Simulation summary

Zr$_5$InPb$_3$ (space group P6$_3$/mcm) (structure optimized with r2SCAN) was studied in r²SCAN with spin–orbit coupling, where its ballistic conductance per area (across the (0001) plane) equals 0.382 ×10¹⁵ S/m², its ballistic conductance per area (across the (10-10) plane) equals 0.207 ×10¹⁵ S/m², its ballistic conductance per area (across the (11-20) plane) equals 0.209 ×10¹⁵ S/m² and its ballistic conductance per area (across the (10-11) plane) equals 0.342 ×10¹⁵ S/m². the Cl–Zr pair (neutral atoms, isolated) (lowest electronic state found, head-on collision, vs. center-of-mass energy) was studied in scalar-relativistic r²SCAN (remark: not checked against measurements), where its distance of closest approach (at 300 eV) equals 0.795 Å, its distance of closest approach (at 1000 eV) equals 0.540 Å and its distance of closest approach (at 3000 eV) equals 0.3687 Å. C2H2 adsorbed on Al/Co-terminated CoAl(110) was studied in optB88-vdW//rev-vdW-DF2 (remark: the same calculation in rev-vdW-DF2 missed its lab check), where its adsorption energy (negative if bound) equals -2.90 eV and its formation energy (against CH4(g) and H2(g)) equals 1.52 eV. Within HSE06 on r²SCAN+rVV10 geometries, a slab model of the orthorhombic Pbcn ZrO$_2$ (011) surface (free-standing, 8 cation layers) (hkl relative to a 5.0 Å × 5.6 Å × 5.2 Å cell, unpassivated) (remark: not checked against measurements; the Pbcn crystal isn't quite a minimum; the film left that phase as it relaxed, and what it became depends on the search; the k-mesh can miss a band edge) is found to have an ionisation energy (mean of both faces) of 7.46 eV, an electron affinity (mean of both faces) of 1.85 eV and a calculated band gap (counting any surface states) of 5.61 eV. An O atom (bonded to 3 In at 2.03 to 2.13 Å) in amorphous In-Ga-Zn oxide (In:Ga:Zn = 4:1:1) (defect-free, quenched sample 3) was studied in LAK on r²SCAN geometries (remark: such values missed their lab check; a learned potential made the glass), where its quadrupole coupling C_Q of ¹⁷O equals 5.37 MHz. Within DFT (r2SCAN), TlS (space group R-3m) (remark: without dispersion, so weakly bound layers or chains may lie too far apart) is found to have a lattice constant a (hexagonal axes) of 3.998 Å and a lattice constant c (hexagonal axes) of 21.923 Å. W5Si3 (space group I4/mcm) was studied in RPBE (remark: not checked against measurements), where its squared Drude plasma energy (along a) equals 12.5 eV² and its squared Drude plasma energy (along c) equals 11.1 eV². Mo(NH)F$_3$* → MoF$_3$* + NH* on the Mo/N-terminated β-Mo$_2$N(001) surface was studied in harmonic transition-state theory on r²SCAN+rVV10//rev-vdW-DF2 (remark: the same calculation in rev-vdW-DF2 missed its lab check on barriers), where its log10 of the forward rate constant in s⁻¹ (200 °C) equals -5.0, its log10 of the forward rate constant in s⁻¹ (300 °C) equals -1.9, its log10 of the forward rate constant in s⁻¹ (400 °C) equals 0.3 and its log10 of the backward rate constant in s⁻¹ (300 °C, per site at unit coverages) equals 3.6. Within r²SCAN with half a core hole, an O atom (neighbours Zn at 1.95 Å (which has 4 O), Zn at 1.97 Å (4 O), In at 2.14 Å (6 O), In at 2.28 Å (6 O)) in am-InGaZnO$_4$ (defect-free, melt-quenched sample 2, broadened by 1 eV, energy scale aligned to the experimental peak of ZnO) (remark: not checked against measurements; a learned potential made the glass) is found to have a peak cross-section of the O K-edge absorption (1st of 2 peaks) of 0.73 Mb and a peak cross-section of the O K-edge absorption (2nd of 2 peaks) of 1.26 Mb. Within transition-state theory on ωB97M-V//r²SCAN+rVV10, the reaction Hf(NMe2)4 → HfC8H24N4(H)* (in which the surface's O-H bond parts, with what it took from the surface in brackets; Hf(NMe2)4 = tetrakis(dimethylamido)hafnium) at a full inhibitor layer of pivalic acid (bound by tBuCOOH + OH* → C5H9O2* + H2O; 3.3 per nm²) on amorphous HfO$_2$ with 6.7 OH per 100 Å² of surface (1.19 nm² slab cell, gas phase at 10 Pa) (remark: not checked against measurements; a product has no bond to the surface, and might desorb; an unconfirmed saddle; one patch of a glass that a learned potential made; the product can fall back, so it assumes a further step that takes 1 s; with estimated vibrations) is found to have a log10 of the net rate per site in s⁻¹, ignoring competing reactions (150 °C) of -26.9, a log10 of the net rate per site in s⁻¹, ignoring competing reactions (250 °C) of -25.8 and a log10 of the net rate per site in s⁻¹, ignoring competing reactions (350 °C) of -25.0. Within PBEsol on r²SCAN geometries, slip by 1/2[1-10] on (110) in SiC (space group F-43m) (remark: not checked against measurements) is found to have a unstable stacking fault energy (relaxed only along the normal) of 4879 mJ/m². Within r²SCAN+rVV10, the reaction CHO2* → H* + CO2 at a full inhibitor layer of HCOOH (bound by HCOOH → CHO2* + ½ H2; 6.7 per nm²) on bare Cu(111) (1.48 nm² cell) (remark: other bonds change too) is found to have a Bader charge of the reacting C atom at the transition state of 2.05 e and a Bader charge of the reacting H atom at the transition state of -0.22 e. An Al interstitial defect in alpha-Ga$_2$O$_3$ (space group R$\bar{3}$c) was studied in DFT (r2SCAN), where its Bader charge of the Al atom (defect charge +3) equals 2.58 e. Within LAK on r²SCAN geometries, a Zn atom (bonded to 5 O; 3.94 Å from the defect) at interstitial H (charge -1; as H on metal; nearest metals Ga at 1.5 Å, Ga at 2.3 Å, Zn at 2.5 Å, Zn at 3.0 Å and Ga at 3.1 Å) in amorphous 1:1:4 indium-gallium-zinc oxide (remark: such values missed their lab check; a learned potential made the glass; usually not the lowest form at this charge) is found to have a quadrupole coupling C_Q of ⁶⁷Zn of 15.4 MHz. Mg on Mo's site in 2H-MoSe2 (space group P63/mmc) was studied in r²SCAN+rVV10 with HSE06 band edges, where its zero phonon line (hole capture at charge -2) equals 0.99 eV, its relaxation energy (hole capture at charge -2) equals 0.06 eV and its emission width at 300 K (hole capture at charge -2) equals 0.13 eV. Within HSE06 on r²SCAN geometries, an O atom (bonded to 1 Ga and 3 Zn; to 4 Zn without the defect; 2.61 Å from the defect) at interstitial H (charge -1; as H on metal; nearest metals Zn at 1.7 Å, Zn at 1.9 Å, Zn at 2.3 Å, Zn at 2.8 Å and Zn at 3.0 Å) in amorphous Ga-Zn-O with Ga:Zn = 1:1 (remark: such values missed their lab check; a learned potential made the glass; usually not the lowest form at this charge; includes a lasting rearrangement of the glass) is found to have a quadrupole coupling C_Q of ¹⁷O of 1.72 MHz.